formula, space group, system, functional, result
rock-salt magnesium monosulfide(001) surface, "Fm3̄m, cubic", 15.5 Å thick film, GGA-PBEsol, conduction band minimum below the vacuum level 2.7 eV
ReMoSbS₂, "Pm, monoclinic", -, GGA-PBEsol, E_form -0.4 eV/atom